{"formula": "VCrPd6", "sg": "P4/mmm", "xc": "MVS", "density of states within about 0.4 eV of the Fermi level [states/eV per atom]": 1.060, "spin polarisation near the Fermi level [%]": 53.50, "largest spin moment on one atom [μB]": 3.582}
{"formula": "ThIrSi3", "sg": "I4mm", "case": "biaxially strained by -2% in the ordered crystal's own (001) plane", "xc": "PBEsol+SOC", "density of states within about 0.4 eV of the Fermi level [states/eV per atom]": 0.388}
{"formula": "Mg6Rh2Pd", "sg": "P-3m1", "case": "point defect Sn_{Mg} (next to 3 Mg, 1 Pd and 3 Rh), 1 in every 24 substituted", "xc": "optB88-vdW", "density of states within about 0.4 eV of the Fermi level [states/eV per atom]": 0.362}
{"formula": "ZrNbTe4", "sg": "P-3m1", "xc": "rev-vdW-DF2", "density of states within about 0.4 eV of the Fermi level [states/eV per atom]": 0.513}
{"formula": "Hf3Te", "sg": "P1", "case": "point defect Se_{Te}, 1 in every 8 substituted", "xc": "r2SCAN", "density of states within about 0.4 eV of the Fermi level [states/eV per atom]": 0.602}
{"formula": "ZrTiSn2S8", "sg": "P2/m", "case": "point defect Sb_{S} (next to 2 Sn and 1 Zr), 1 in every 16 substituted", "xc": "r2SCAN+D3(BJ)", "density of states within about 0.4 eV of the Fermi level [states/eV per atom]": 0.238}
{"formula": "MoNiP", "sg": "Pnma", "case": "Cr substituting for Mo, 1 in 8", "xc": "r2SCAN", "density of states within about 0.4 eV of the Fermi level [states/eV per atom]": 0.653, "spin polarisation near the Fermi level [%]": 5.18, "net spin moment of the cell [μB]": 4.098, "largest spin moment on one atom [μB]": 3.076}
{"formula": "Y3Pt2AgIn3", "sg": "P31m", "case": "neutral point defect In_{i}, 27-atom supercell", "xc": "r2SCAN", "density of states within about 0.4 eV of the Fermi level [states/eV per atom]": 0.390}
{"formula": "Ga3Al3N4As2", "sg": "P3m1", "case": "neutral point defect V_{Ga} (next to 4 N), 36-atom supercell", "xc": "HSE06", "density of states within about 0.4 eV of the Fermi level [states/eV per atom]": 0.077}
{"formula": "Zn4InGaMg2", "sg": "P-1", "xc": "HISS", "density of states within about 0.4 eV of the Fermi level [states/eV per atom]": 0.277, "energy of mixing from Zn2GaMg and Zn2InMg in the C2/m structure [meV/atom]": 6.463}
{"formula": "La2SnGe2", "sg": "P4/mbm", "case": "point defect Pb_{Sn}, 1 in every 6 substituted", "xc": "HSE06", "density of states within about 0.4 eV of the Fermi level [states/eV per atom]": 0.352}
{"formula": "ZrTa2NbN4", "sg": "P4mm", "case": "point defect Sn_{Zr}, 1 in every 4 substituted", "xc": "HSEsol", "remark": "doubtful: the cell isn't fully relaxed", "density of states within about 0.4 eV of the Fermi level [states/eV per atom]": 0.296}